Relaxed structures from a DFT study of Rh on Cd's site in Mg3CdTe4 (P-43m)

They can include metastable forms and reference structures, such as a clean host or a free molecule. Learned potentials proposed many of the starting structures, and made any amorphous part.

A periodic cell (Cd5Mg18RhTe24, charge +1, net moment 2 μB), relaxed in DD-RSH-CAM with forces of up to 0.11 eV/Å left:
48
Lattice="6.4584 -6.4584 6.4584 6.4584 -6.4584 -6.4584 6.4584 12.9167 0" pbc="T T T"
Rh 6.456 -6.456 -6.442
Te 11.329 4.889 -5.052
Te 8.034 -4.88 -5.05
Te 11.291 -1.631 -4.825
Te 8.078 1.634 -4.825
Mg 9.672 -6.499 -3.325
Mg 6.432 -3.249 -3.315
Mg 12.935 3.252 -3.318
Mg 9.697 6.504 -3.323
Mg 9.685 0.003 -3.242
Te 8.076 -8.076 -1.69
Te 4.84 -4.842 -1.687
Te 11.21 -4.843 -1.696
Te 8.105 -1.708 -1.7
Te 11.269 1.709 -1.7
Te 8.163 4.842 -1.698
Te 14.488 -1.631 -1.618
Te 4.884 1.629 -1.614
Te 1.58 -1.574 -1.381
Te 17.789 1.576 -1.376
Mg 16.074 -3.286 -0.073
Mg 3.298 3.287 -0.072
Cd 6.459 -6.461 0.01
Cd 12.853 -6.432 -0.005
Mg 9.671 -3.259 0.008
Cd 6.515 -0.067 -0.007
Cd 12.859 0.063 -0.01
Mg 9.701 3.259 0.008
Cd 6.522 6.429 -0.004
Mg 3.309 -3.307 0.057
Mg 16.061 3.308 0.062
Te 11.262 -1.635 1.617
Te 8.107 1.638 1.617
Te 11.215 -8.05 1.683
Te 8.085 -4.846 1.686
Te 4.884 -1.71 1.677
Te 14.483 1.709 1.675
Te 11.287 4.847 1.686
Te 8.157 8.053 1.683
Mg 12.924 -3.203 3.215
Mg 9.686 0.003 3.211
Mg 6.443 3.205 3.214
Mg 9.662 -6.421 3.339
Mg 6.498 -3.276 3.333
Mg 12.873 3.275 3.333
Mg 9.711 6.423 3.338
Te 8.086 -1.598 4.843
Te 11.287 1.598 4.846

A periodic cell (Cd5Mg18RhTe24, net moment 3 μB), relaxed in DD-RSH-CAM:
48
Lattice="6.4584 -6.4584 6.4584 6.4584 -6.4584 -6.4584 6.4584 12.9167 0" pbc="T T T"
Rh 6.455 -6.457 -6.454
Te 8.034 -4.884 -4.882
Te 11.335 4.886 -4.882
Te 11.272 -1.65 -4.832
Te 8.098 1.651 -4.832
Mg 9.667 -6.47 -3.253
Mg 6.45 -3.249 -3.254
Mg 12.919 3.25 -3.255
Mg 9.704 6.473 -3.252
Mg 9.686 0.001 -3.246
Te 11.259 -4.826 -1.655
Te 8.098 -1.654 -1.664
Te 11.275 1.654 -1.662
Te 8.113 4.825 -1.658
Te 4.81 -4.807 -1.632
Te 1.578 -1.575 -1.565
Te 14.539 -1.636 -1.634
Te 4.834 1.636 -1.631
Te 17.791 1.579 -1.565
Te 14.561 4.809 -1.634
Mg 9.7 -9.698 0.01
Cd 12.9 -6.449 -0.001
Mg 9.685 -3.23 -0.004
Mg 16.158 -3.207 -0.002
Cd 6.467 -0.027 -0.004
Cd 12.908 0.024 -0.004
Mg 3.214 3.208 -0.001
Mg 9.686 3.23 -0.005
Cd 6.474 6.445 -0.001
Cd 12.915 6.458 -0.003
Mg 9.669 9.701 0.01
Te 8.096 -4.821 1.639
Te 11.275 -1.631 1.631
Te 8.095 1.632 1.631
Te 11.274 4.822 1.64
Te 11.263 -8.082 1.654
Te 4.831 -1.658 1.653
Te 14.539 1.661 1.654
Te 8.107 8.084 1.653
Mg 12.917 -3.223 3.223
Mg 9.686 0.002 3.234
Mg 6.453 3.224 3.224
Mg 9.667 -6.452 3.26
Mg 6.462 -3.253 3.26
Mg 12.908 3.255 3.261
Mg 9.703 6.455 3.258
Te 8.093 -1.634 4.832
Te 11.28 1.633 4.834

A periodic cell (Cd5Mg18RhTe24, charge -1, net moment 2 μB), relaxed in DD-RSH-CAM:
48
Lattice="6.4584 -6.4584 6.4584 6.4584 -6.4584 -6.4584 6.4584 12.9167 0" pbc="T T T"
Te 7.98 -4.929 -4.948
Te 11.387 4.934 -4.947
Te 11.275 -1.646 -4.826
Te 8.094 1.648 -4.826
Mg 9.613 -6.43 -3.31
Mg 6.484 -3.294 -3.308
Mg 12.884 3.297 -3.309
Mg 9.756 6.435 -3.309
Mg 12.904 -3.238 -3.225
Mg 9.685 0.002 -3.231
Mg 6.464 3.239 -3.224
Te 11.239 -4.831 -1.657
Te 8.093 -1.668 -1.663
Te 11.28 1.669 -1.662
Te 8.132 4.831 -1.658
Te 14.528 4.843 -1.651
Te 4.844 -4.842 -1.649
Te 1.706 -1.701 -1.557
Te 14.543 -1.66 -1.621
Te 4.83 1.659 -1.618
Te 17.67 1.696 -1.548
Mg 9.635 -9.633 0.029
Cd 6.458 -6.459 0.02
Cd 12.894 -6.451 -0.008
Mg 9.662 -3.25 0.017
Cd 6.457 -0.029 -0.015
Cd 12.917 0.026 -0.017
Mg 9.709 3.251 0.017
Cd 6.479 6.449 -0.007
Mg 9.736 9.633 0.03
Mg 16.196 -3.177 0.058
Mg 3.174 3.179 0.057
Te 11.273 -1.633 1.627
Te 8.097 1.636 1.627
Te 11.273 -8.066 1.662
Te 8.085 -4.825 1.696
Te 4.841 -1.643 1.661
Te 14.527 1.645 1.659
Te 11.284 4.829 1.696
Te 8.096 8.069 1.663
Mg 9.686 0.002 3.238
Mg 9.669 -6.49 3.308
Mg 6.413 -3.251 3.312
Mg 12.954 3.251 3.309
Mg 9.703 6.495 3.309
Te 8.105 -1.631 4.841
Te 11.267 1.632 4.844
Rh 12.919 6.454 6.207

A periodic cell (Cd5Mg18RhTe24, charge -2, net moment 1 μB), relaxed in DD-RSH-CAM:
48
Lattice="6.4584 -6.4584 6.4584 6.4584 -6.4584 -6.4584 6.4584 12.9167 0" pbc="T T T"
Te 11.428 5.133 -4.886
Te 8.314 -4.959 -4.757
Te 11.3 -1.602 -4.835
Te 8.197 1.739 -4.84
Mg 6.132 -3.697 -3.735
Mg 12.941 3.442 -3.269
Mg 9.646 -0.027 -3.207
Mg 9.711 6.457 -3.22
Mg 9.733 -6.607 -3.094
Te 7.989 -1.76 -1.823
Te 14.541 -1.621 -1.65
Te 4.846 1.659 -1.665
Te 11.292 1.694 -1.725
Te 11.333 -4.816 -1.628
Te 8.06 4.825 -1.639
Te 11.251 8.078 -1.567
Te 14.702 4.635 -1.462
Cd 6.544 -6.514 -0.06
Mg 9.635 -3.182 -0.104
Mg 3.17 -3.11 -0.085
Cd 6.502 -0.087 -0.119
Cd 13.004 -6.399 0.024
Cd 12.919 0.086 -0.038
Mg 9.694 3.224 -0.035
Cd 6.443 6.528 -0.034
Mg 16.292 -3.011 0.065
Mg 3.246 3.173 0.051
Mg 10.142 -10.065 0.278
Rh 12.43 -11.859 0.534
Te 8.137 -4.806 1.595
Te 4.87 -1.644 1.616
Te 11.256 -1.601 1.578
Te 8.092 1.608 1.588
Te 11.267 4.818 1.599
Te 8.053 8.18 1.596
Te 11.291 -7.938 1.666
Te 14.512 1.642 1.71
Mg 9.618 6.473 3.141
Mg 6.472 -3.263 3.209
Mg 12.905 -3.206 3.179
Mg 9.687 0.016 3.239
Mg 6.468 3.222 3.193
Mg 9.595 -6.481 3.316
Mg 12.984 3.363 3.298
Te 11.291 8.004 4.65
Te 8.123 -1.661 4.844
Te 11.248 1.717 4.808
Te 7.965 -7.928 4.95

A periodic cell (Cd5Mg18RhTe24, charge -3), relaxed in DD-RSH-CAM:
48
Lattice="6.4584 -6.4584 6.4584 6.4584 -6.4584 -6.4584 6.4584 12.9167 0" pbc="T T T"
Te 8.135 -4.995 -4.957
Te 11.484 4.823 -4.919
Te 8.108 1.674 -4.827
Mg 6.06 -3.731 -3.732
Mg 10.194 6.886 -3.714
Mg 9.604 -6.484 -3.199
Mg 9.649 -0.038 -3.225
Mg 6.519 3.318 -3.205
Mg 12.968 3.327 -3.179
Te 7.991 -1.763 -1.824
Te 8.246 4.984 -1.817
Te 11.293 -4.795 -1.67
Te 11.26 1.639 -1.668
Te 14.57 -1.626 -1.645
Te 4.855 1.717 -1.641
Te 8.293 -8.263 -1.489
Te 4.84 -4.802 -1.457
Te 1.55 -1.513 -1.522
Mg 9.618 -3.193 -0.092
Cd 6.498 -0.072 -0.13
Mg 9.661 3.321 -0.097
Cd 6.566 6.477 -0.115
Cd 6.578 -6.555 -0.039
Cd 12.915 -6.434 -0.001
Mg 3.168 -3.12 -0.019
Cd 12.902 0.015 -0.017
Mg 16.219 -3.139 0.074
Mg 3.199 3.204 0.075
Mg 10.171 -10.159 0.367
Rh 12.062 -12.042 0.855
Te 8.113 -4.783 1.627
Te 4.85 -1.581 1.637
Te 11.244 -1.647 1.606
Te 8.095 1.656 1.554
Te 11.256 4.83 1.621
Te 4.869 4.884 1.586
Te 8.087 8.12 1.643
Te 11.24 -7.928 1.69
Te 14.392 1.687 1.68
Mg 6.413 -3.237 3.241
Mg 9.68 0.038 3.202
Mg 6.468 3.252 3.185
Mg 9.732 6.543 3.244
Mg 9.599 -6.435 3.345
Mg 12.938 3.367 3.327
Te 5.015 -4.975 4.797
Te 8.111 -1.621 4.82
Te 11.249 1.666 4.814

A periodic cell (Cd5Mg18RhTe24, charge +1, net moment 4 μB), relaxed in DD-RSH-CAM:
48
Lattice="6.4584 -6.4584 6.4584 6.4584 -6.4584 -6.4584 6.4584 12.9167 0" pbc="T T T"
Te 7.992 -4.923 -4.889
Te 11.377 4.926 -4.888
Te 11.267 -1.663 -4.823
Te 8.104 1.664 -4.823
Mg 9.705 -6.5 -3.242
Mg 6.421 -3.221 -3.238
Mg 9.686 0.002 -3.246
Mg 12.948 3.221 -3.239
Mg 9.667 6.503 -3.24
Te 11.252 -4.821 -1.662
Te 8.106 -1.667 -1.672
Te 11.269 1.666 -1.669
Te 8.12 4.82 -1.665
Te 8.111 -8.11 -1.644
Te 14.53 -1.62 -1.619
Te 4.843 1.62 -1.617
Te 11.262 8.109 -1.638
Rh 12.91 -12.912 -0.001
Cd 12.901 -6.424 -0.001
Mg 3.232 -3.231 0.027
Mg 9.689 -3.229 0.001
Mg 16.135 -3.219 -0.028
Cd 6.505 -0.024 -0.001
Cd 12.871 0.021 0.001
Mg 3.237 3.22 -0.028
Mg 9.683 3.229 0.001
Mg 16.138 3.234 0.03
Cd 6.474 6.421 -0.002
Cd 12.917 6.456 -0.005
Te 11.258 -8.076 1.646
Te 8.096 -4.829 1.631
Te 4.845 -1.666 1.643
Te 11.265 -1.633 1.644
Te 8.105 1.635 1.644
Te 14.523 1.668 1.646
Te 11.274 4.83 1.63
Te 8.112 8.08 1.643
Mg 9.689 -6.42 3.242
Mg 6.51 -3.23 3.24
Mg 12.908 -3.222 3.229
Mg 9.685 0.001 3.245
Mg 6.461 3.223 3.23
Mg 12.859 3.232 3.243
Mg 9.68 6.422 3.238
Te 4.916 -4.91 4.892
Te 8.089 -1.627 4.851
Te 11.283 1.625 4.854
Te 14.447 4.916 4.896

A periodic cell (Cd5Mg18RhTe24, charge +1, net moment 2 μB), relaxed in DD-RSH-CAM:
48
Lattice="6.4584 -6.4584 6.4584 6.4584 -6.4584 -6.4584 6.4584 12.9167 0" pbc="T T T"
Te 11.399 5.037 -4.944
Te 7.975 -4.986 -4.836
Te 11.247 -1.679 -4.837
Te 8.138 1.696 -4.838
Mg 9.688 0.003 -3.257
Mg 12.989 3.265 -3.258
Mg 9.72 -6.503 -3.213
Mg 6.423 -3.235 -3.23
Mg 9.665 6.556 -3.222
Te 8.103 -1.654 -1.676
Te 11.284 1.693 -1.711
Te 8.13 4.825 -1.681
Te 8.122 -8.105 -1.617
Te 4.81 -4.796 -1.61
Te 11.266 -4.817 -1.646
Te 14.513 -1.621 -1.643
Te 4.836 1.615 -1.623
Te 17.744 1.48 -1.511
Te 8.014 11.352 -1.542
Mg 16.157 -3.185 -0.07
Cd 6.459 -6.459 0.003
Cd 12.919 -6.422 0.005
Mg 3.221 -3.212 0.028
Mg 9.683 -3.224 -0.002
Cd 6.484 -0.038 0.008
Cd 12.88 0.034 -0.012
Mg 3.201 3.17 -0.014
Mg 9.685 3.223 -0.012
Mg 16.149 3.223 0.043
Cd 6.459 6.414 -0.007
Te 11.278 -8.076 1.647
Te 8.096 -4.828 1.644
Te 11.269 -1.622 1.632
Te 8.104 1.627 1.634
Te 14.51 1.674 1.647
Te 11.272 4.818 1.624
Te 8.099 8.077 1.63
Te 4.849 -1.685 1.677
Mg 9.678 -6.445 3.247
Mg 12.906 -3.223 3.22
Mg 9.677 -0.008 3.246
Mg 6.453 3.215 3.215
Mg 9.669 6.415 3.216
Mg 6.479 -3.288 3.282
Mg 12.883 3.259 3.252
Te 11.289 1.63 4.836
Te 8.08 -1.656 4.855
Rh 6.49 -6.426 6.429
